{"formula": "α-cristobalite SiO2(101) with 4.9 single silanols per nm²", "case": "reaction O-SbBr2* + H2O → O-SbBr(OH)* + HBr (co-reactant's ligand exchange; following O-H* + SbBr3 → O-SbBr2* + HBr; the grafted Sb is bonded to one O of the surface), 1.63 nm² cell", "xc": "RPBE//r2SCAN+rVV10", "remark": "r2SCAN+rVV10 missed its lab check on barriers; a barrierless path may exist; a lower path may exist", "transition-state energy relative to the adsorbed state [eV]": 0.82, "TS energy vs. separated reactants [eV]": 0.59, "reverse barrier from the adsorbed products [eV]": 0.10, "energetic span of the reaction path, desorption included (largest rise from any state to a later one) [eV]": 0.82}
{"formula": "bare Si(100), with buckled dimers (p(2×2))", "case": "reaction CoCp2 → Co(C5H5)* + C5H5* (dissociative adsorption), 1.18 nm² cell", "xc": "HSE06-D3(BJ)//r2SCAN+rVV10", "remark": "r2SCAN+rVV10 missed its lab check on barriers; a lower path may exist; its electronic state is in doubt; the saddle covers only part of the step", "transition-state energy relative to the adsorbed state [eV]": 0.85, "TS energy vs. separated reactants [eV]": -1.46}
{"formula": "H/Ge(111) at a coverage of one H on every top-layer Ge atom", "case": "etch step (*Ge)GeHCl2 + HF(g) + H2O(g) → *GeH + GeHCl2F(g) + H2O(g) (HF breaking the last Ge-Ge back bond, with H2O as the proton's relay), computational cell spanning 1.25 nm² in the surface plane", "xc": "r2SCAN+rVV10", "remark": "this method missed its lab check on barriers; a lower path may exist", "intrinsic activation barrier (referenced to the adsorbed reactants) [eV]": 2.05, "ETS (relative to separated reactants) [eV]": 1.16, "reverse barrier from the adsorbed products [eV]": 1.44, "overall reaction barrier, taken as the greatest climb from any state to a later one on the energy profile including desorption [eV]": 2.05}